Computed values

[PET-OMAD-S (machine-learned potential)] PbZrBr6, sheet, +3% biaxial strain in its plane: strain energy = 4.924 meV/atom, mean in-plane stress (σxx + σyy)/2 (negative in compression) = 0.459 N/m
[PBEsol] AlAgSeS [I2_12_12_1], biaxial ε∥ = -3%, (001) plane: strain energy = 8.239 meV/atom, average in-plane normal stress (+ tensile, − compressive) = -1.959 GPa
[SevenNet-0 (machine-learned potential)] Li2CuO2 (lithium cuprate) [C2/c], -1.5% uniaxial deformation along [100]: strain energy = 0.632 meV/atom, longitudinal stress in uniaxial tension (+) or compression (−) = -1.261 GPa
[r²SCAN] MoVNb2Ta2N6 [P-6], +3% uniaxial deformation along [0001]: strain energy = 16.04 meV/atom, longitudinal stress in uniaxial tension (+) or compression (−) = 15.18 GPa
[LDA] ZnIn2S4 (zinc indium sulfide) [Fd-3m], -0.8% uniaxial deformation along [111]: strain energy = 0.508 meV/atom, longitudinal stress in uniaxial tension (+) or compression (−) = -0.916 GPa
[SevenNet-0 (machine-learned potential)] Fe2EuPAs [I4mm], -1.6% uniaxial deformation along [100]: strain energy = 1.286 meV/atom, longitudinal stress in uniaxial tension (+) or compression (−) = -1.556 GPa
[PBEsol] SnGe9Si2 [P3m1], biaxial ε∥ = -2.4%, (0001) plane: strain energy = 13.45 meV/atom, average in-plane normal stress (+ tensile, − compressive) = -3.691 GPa
[PET-OMAD-S (machine-learned potential)] AlCo2CuO4 [C2/m], biaxial ε∥ = -1.5%, (001) plane: strain energy = 5.003 meV/atom, average in-plane normal stress (+ tensile, − compressive) = -5.592 GPa
[HSE03] ordered Sc0.5In0.5N [R-3m], -3% uniaxial deformation along [0001] (remark: doubtful: it includes the strain energy of another functional's geometry): strain energy = 15.34 meV/atom
[PBEsol] Cs2HfCl6 (cesium hafnium chloride) [Fm-3m], biaxial ε∥ = +3%, (110) plane: strain energy = 2.880 meV/atom, average in-plane normal stress (+ tensile, − compressive) = 0.566 GPa
[PET-OMAD-S (machine-learned potential)] Mo3WHf2N6 [P3m1], +1.6% strain along [0001], no Poisson relaxation: strain energy = 5.341 meV/atom, longitudinal stress in uniaxial tension (+) or compression (−) = 10.04 GPa
[PBEsol] berlinite (aluminum phosphate), (0001) in-plane biaxial strain of +1.6%, no out-of-plane cell relaxation: strain energy = 0.716 meV/atom, average in-plane normal stress (+ tensile, − compressive) = 0.967 GPa
[PBEsol] TiSnBa2O6 [Fm-3m], +2% strain along [001], no Poisson relaxation: strain energy = 4.236 meV/atom, longitudinal stress in uniaxial tension (+) or compression (−) = 5.270 GPa
[MACE-MPA-0+D3(BJ) (machine-learned potential)] alpha-KHF2 [I4/mcm], -1.5% uniaxial strain along [110]: strain energy = 0.595 meV/atom, longitudinal stress in uniaxial tension (+) or compression (−) = -0.917 GPa
[PET-OMat-S (machine-learned potential)] GeSi2 [Cm], +1.5% uniaxial strain along [001], other dimensions held: strain energy = 2.105 meV/atom, longitudinal stress in uniaxial tension (+) or compression (−) = 2.103 GPa
[PBEsol] NbP (niobium phosphide) [I4_1md], biaxial ε∥ = -2.4%, (100) plane: strain energy = 18.48 meV/atom, average in-plane normal stress (+ tensile, − compressive) = -8.160 GPa
[CHGNet 0.3.0+D3(BJ) (machine-learned potential)] AgCu3Br4 [P-43m], biaxial ε∥ = -2%, (001) plane: strain energy = 0.071 meV/atom, average in-plane normal stress (+ tensile, − compressive) = -0.077 GPa
[MEAM (force field)] CoFe7 [P2/m], -1% uniaxial deformation along [010]: strain energy = 0.861 meV/atom, longitudinal stress in uniaxial tension (+) or compression (−) = -2.343 GPa
[PBEsol] Zr2SrBaO6 [P4/mmm], +1.6% uniaxial deformation along [100]: strain energy = 3.185 meV/atom, longitudinal stress in uniaxial tension (+) or compression (−) = 4.417 GPa
[PBEsol] Rb2TeO3 (rubidium tellurite) [C2/m], biaxial ε∥ = -2%, (010) plane: strain energy = 2.523 meV/atom, average in-plane normal stress (+ tensile, − compressive) = -0.783 GPa
[rigid-ion Morse (force field)] Sr3Ti2SnO9 [P4/mmm], +1.5% biaxial strain in the (001) plane: strain energy = 4.717 meV/atom, average in-plane normal stress (+ tensile, − compressive) = 3.913 GPa
[rSCAN] WS2 (tungsten disulfide), freestanding sheet, biaxial in-plane strain ε = +2%: strain energy = 13.08 meV/atom, mean in-plane stress (σxx + σyy)/2 (negative in compression) = 3.550 N/m
[MACE-MPA-0 (machine-learned potential)] TaMo2 [Fmmm], +0.75% biaxial strain in the (001) plane: strain energy = 2.398 meV/atom, average in-plane normal stress (+ tensile, − compressive) = 3.055 GPa
[Tersoff (force field)] SiO2 (silica) [P6_222], biaxial ε∥ = +1.2%, (0001) plane: strain energy = 1.343 meV/atom, average in-plane normal stress (+ tensile, − compressive) = 1.257 GPa
[PET-OMAD-S (machine-learned potential)] low clinoenstatite magnesium metasilicate, under +3.38% shear between [010] and [001]: strain energy = 2.779 meV/atom, shear stress σs = 2.546 GPa
[PET-OMat-S (machine-learned potential)] FeCoB [Cm], -1.6% uniaxial strain along [010]: strain energy = 2.220 meV/atom, longitudinal stress in uniaxial tension (+) or compression (−) = -5.047 GPa
[PET-OMat-S (machine-learned potential)] Sr2ZrTiO6 [Fm-3m], +2% uniaxial strain along [111]: strain energy = 3.378 meV/atom, longitudinal stress in uniaxial tension (+) or compression (−) = 3.992 GPa
[PBEsol] BiInO3 (bismuth indate) [R32], under +2.25% shear between [1-100] and [11-20]: strain energy = 1.123 meV/atom, shear stress σs = 1.093 GPa
[r²SCAN] SnSSe, freestanding sheet, biaxial in-plane strain ε = +2.4%: strain energy = 12.23 meV/atom, mean in-plane stress (σxx + σyy)/2 (negative in compression) = 1.962 N/m
[PBEsol] Ti2NaCAs [P4mm], -2.4% uniaxial deformation along [100]: strain energy = 3.648 meV/atom, longitudinal stress in uniaxial tension (+) or compression (−) = -2.463 GPa
[PBE] cubic indium arsenide [F-43m], (001) in-plane biaxial strain of -3%, no out-of-plane cell relaxation (remark: doubtful: it includes the strain energy of another functional's geometry): strain energy = 49.92 meV/atom
[AM05] vacancy-ordered double perovskite rubidium hexachlorostannate, +3% uniaxial deformation along [110]: strain energy = 1.072 meV/atom, longitudinal stress in uniaxial tension (+) or compression (−) = 0.358 GPa